Computed values

crystal	symmetry	system	functional	remark	result
MgPdZn2	I4/mmm	(112) surface	RPBE	-	adsorption energy of H by RPBE 0.03 eV; adsorption energy of CO by RPBE -0.45 eV; adsorption energy of H less that of CO by RPBE 0.49 eV
pyrite-type PtSb2	#205	(100) surface plane	RPBE	-	adsorption energy of H by RPBE 0.15 eV; adsorption energy of CO by RPBE -0.51 eV; adsorption energy of H less that of CO by RPBE 0.66 eV
SnInRh2La2Ge2	#71	(013) surface plane	RPBE	-	adsorption energy of H by RPBE -0.33 eV; adsorption energy of CH3 by RPBE 0.48 eV; adsorption energy of H less that of CH3 by RPBE -0.82 eV
AuCd-type IrMo	-	(100) surface plane	RPBE	-	adsorption energy of H by RPBE -0.67 eV; adsorption energy of CO by RPBE -1.77 eV; adsorption energy of H less that of CO by RPBE 1.10 eV
SmNi2Sn2	P4/nmm	(001) surface	RPBE	-	adsorption energy of H by RPBE -0.03 eV; adsorption energy of N by RPBE 0.03 eV; adsorption energy of H less that of N by RPBE -0.06 eV
1T-ZrTe2	P-3m1	(0001) surface	RPBE	-	adsorption energy of H by RPBE 0.96 eV; adsorption energy of CO by RPBE -0.01 eV; adsorption energy of H less that of CO by RPBE 0.97 eV
SnIn2Pd2Mg	#160	(0001) surface plane	RPBE	relaxed again to a volume 12% larger than its try's	adsorption energy of H by RPBE 0.28 eV; adsorption energy of CO by RPBE -0.33 eV; adsorption energy of H less that of CO by RPBE 0.60 eV
LaPtTl	P-62m	(11-21) surface	RPBE	-	adsorption energy of H by RPBE -0.25 eV
NaCl-type GdP	-	(100) surface plane	RPBE	-	adsorption energy of H by RPBE 0.45 eV; adsorption energy of CH3 by RPBE 1.44 eV; adsorption energy of H less that of CH3 by RPBE -0.99 eV
NiMg2Nd	#63	(010) surface plane	RPBE	-	adsorption energy of H by RPBE -0.50 eV
NiAs-type BiNi	-	(21-30) surface plane	RPBE	-	adsorption energy of H by RPBE -0.35 eV; adsorption energy of CH3 by RPBE 0.87 eV; adsorption energy of H less that of CH3 by RPBE -1.21 eV
Cu3Mn4As4	#111	(100) surface plane	RPBE	-	adsorption energy of H by RPBE 0.01 eV; adsorption energy of CH3 by RPBE 0.96 eV; adsorption energy of H less that of CH3 by RPBE -0.95 eV